At the scalar-relativistic Hartree-Fock level, an isolated neutral C–Ge atom pair (lowest state found, head-on (180° c.m. scattering), c.m. energies) (remark: not checked against measurements) shows a distance of closest approach (at 1 eV) of 1.443 Å, a distance of closest approach (at 3 eV) of 1.383 Å, a distance of closest approach (at 10 eV) of 1.224 Å, a distance of closest approach (at 30 eV) of 1.013 Å, a distance of closest approach (at 100 eV) of 0.753 Å and a distance of closest approach (at 300 eV) of 0.547 Å. At the scalar-relativistic MP2 level, an isolated pair of neutral Cl and Br atoms (lowest electronic state found, head-on collision, by centre-of-mass energy) (remark: not checked against measurements) shows a distance of closest approach (at 1 eV) of 1.702 Å, a distance of closest approach (at 3 eV) of 1.631 Å, a distance of closest approach (at 10 eV) of 1.481 Å, a distance of closest approach (at 30 eV) of 1.285 Å, a distance of closest approach (at 100 eV) of 1.026 Å and a distance of closest approach (at 300 eV) of 0.763 Å.